DFT-PBE run on Li3CuB4C4 [P2/m], +1.5% uniaxial strain along [001] finished: longest distance from B to its first shell of neighbours = 1.602 Å, mean transverse strain = -0.279 %
rev-vdW-DF2 run on orthorhombic SbBN2 [#59], pressurized to 3 GPa finished: longest distance from B to its first shell of neighbours = 1.519 Å, change in volume = -3.660 %
DFT-PBEsol run on orthorhombic tungsten indium boride (WIn2B2) [#44] finished: longest distance from B to its first shell of neighbours = 1.718 Å
DFT-PBEsol run on monoclinic iron cobalt boride (FeCoB) [#8], -0.8% axial strain in the [010] direction finished: longest distance from B to its first shell of neighbours = 2.144 Å, mean transverse strain = 0.232 %